Calculated properties

PET-MAD-S 1.6 (machine-learned potential) predicts that SrAuSi [I-4m2] (remark: without LO-TO splitting) has a highest phonon wavenumber at q = 0 (without LO–TO splitting) of 328 cm-1.
DFT-r2SCAN predicts that ordered SrNiRuSi$_{1.5}$Ge$_{0.5}$ [C2] ((001) biaxial strain, ε$_∥$ = +1.5%, ε$_⊥$ = 0) (remark: without LO-TO splitting) has a highest phonon wavenumber at q = 0 (without LO–TO splitting) of 409 cm-1.
DFT-r2SCAN predicts that PbSe$_2$ [I4/mcm] (biaxial ε$_∥$ = +1.5%, (001) plane) (remark: without LO-TO splitting) has a highest phonon wavenumber at q = 0 (without LO–TO splitting) of 266 cm-1.
SevenNet-0 (machine-learned potential) gives MnRh$_2$ [C2/m] (fixed MnPd$_2$ cell) (remark: without LO-TO splitting) a highest phonon wavenumber at q = 0 (without LO–TO splitting) of 196 cm-1.
DFT-r2SCAN predicts that BeZn4S4Te [R3m] (remark: without LO-TO splitting) has a highest phonon wavenumber at q = 0 (without LO–TO splitting) of 592 cm-1.
DFT-HSE06 predicts that Na4ZnAs2 [R-3m] (-0.8% biaxial strain in the (0001) plane) (remark: without LO-TO splitting) has a highest phonon wavenumber at q = 0 (without LO–TO splitting) of 328 cm-1.
MACE-MPA-0+D3(BJ) (machine-learned potential) gives Zr$_2$SnS$_2$Se$_4$ [P3m1] (remark: without LO-TO splitting) a highest phonon wavenumber at q = 0 (without LO–TO splitting) of 310 cm-1.
PET-OMat-S (machine-learned potential) gives Pb$_3$Sn$_2$SeTe$_4$ [R-3m] (remark: without LO-TO splitting) a highest phonon wavenumber at q = 0 (without LO–TO splitting) of 137 cm-1.